{"compound": "Hf3Ti2Cu3", "space_group": "Immm", "method": "r2SCAN", "net spin moment [μ_B/atom]": 0.00}
{"compound": "tetragonal Mn2Rb3I2Cl5", "space_group": "I4/mmm", "method": "r²SCAN+U+rVV10", "net spin moment [μ_B/atom]": 0.00}
{"compound": "tetragonal IrCs3F7", "space_group": "P4/mbm", "method": "r2SCAN", "net spin moment [μ_B/atom]": 0.09}
{"compound": "orthorhombic Cr4V2Si5", "space_group": "Ibam", "method": "r2SCAN", "net spin moment [μ_B/atom]": 0.48}